Calculated properties

| crystal | symmetry | system | functional | remark | result |
|---|---|---|---|---|---|
| BaAlSiF | P4/nmm | neutral Si vacancy, 32-atom cell, from the pure elements | r2SCAN+rVV10 | doubtful | formation energy 1.59 eV |
| Y6CSe5 | C2/m | - | PET-OMat-S (machine-learned potential) | - | shear modulus (Hill average) 39.65 GPa; Young's modulus (Hill average) 100.8 GPa; Poisson's ratio (Hill average) 0.272; longitudinal speed of sound in a polycrystal 4.726 km/s; transverse speed of sound in a polycrystal 2.647 km/s; elastic Debye temperature 308.5 K |
| InGa$_2$PAs$_2$ | Cm, #8 | neutral Ga vacancy defect (next to 2 As and 2 P), 36-atom supercell, referenced to the pure elements | MACE-MPA-0 (machine-learned potential) | - | formation energy 2.43 eV |
| RbBaRhF6 | F-43m | - | PBEsol | - | bulk modulus 41 GPa |